DFT results

O vacancy in the vicinity of the a-SiO2/a-Al2O3 interface, at a depth of 3.1 Å in amorphous SiO2 from interface 1, 2-fold coordinated by Si by TASK (remark: one site in one model; a metastable level in HSE06; includes a wider rearrangement of the stack; the same calculation in HSE06 missed its lab check) => transition level above valence band of amorphous Al2O3 (+2/+1) 1.99 eV, transition level above valence band of amorphous Al2O3 (+1/0) 0.59 eV
an O vacancy near the interface of Al2O3 on Al0.25Ga0.75N(0001), 3.9 Å into the amorphous Al2O3 from interface 2, the N face, (000-1), of Al0.25Ga0.75N against Al2O3, at a site bonded to 4 Al by HSE06 (remark: one site in one model; one charge is only metastable; the glass itself may hold the carrier; a lower structure may be missing; this method missed its lab check) => transition level above valence band of amorphous Al2O3 (+2/0) 4.62 eV, transition level below conduction band of amorphous Al2O3 (+2/0) 0.82 eV
interstitial H near the interface of amorphous Al2O3 on β-Ga2O3(-201), 5.3 Å inside a-Al2O3 from interface 1, coordinated by 1 O (q = +1) or 2 Al (q = -1) by HSE06 (remark: one site in one model; one charge is only metastable; this method missed its lab check) => transition level above valence band of amorphous Al2O3 (+1/-1) 3.86 eV, transition level below conduction band of amorphous Al2O3 (+1/-1) 1.58 eV
ordinary near-interface As–As bond in Al2O3/In0.5Ga0.5As(001) (As-terminated substrate), 1.2 Å into the In0.5Ga0.5As from interface 1, the upper As-terminated (001) face of In0.5Ga0.5As against Al2O3, at a site bonded to 1 As + 1 Ga + 1 In by HSE06 (remark: one site in one model; one charge is only metastable; this method missed its lab check) => transition level above valence band of amorphous Al2O3 (+1/0) 3.89 eV, transition level below conduction band of amorphous Al2O3 (+1/0) 1.55 eV